Computed values

Within r2SCAN for the defects, against the other code's G0W0 band edges, zincblende boron phosphide is found to have a p-type pinning energy E_pin(p) − E_VBM(G₀W₀) of -0.58 eV and an n-type pinning energy below the G0W0 conduction band minimum of -1.19 eV.

Within r2SCAN+rVV10 for the defects, against the other code's G0W0 band edges, rhombohedral SnGeTe2 in R3m is found to have a p-type pinning energy E_pin(p) − E_VBM(G₀W₀) of -0.16 eV and an n-type pinning energy below the G0W0 conduction band minimum of 0.26 eV.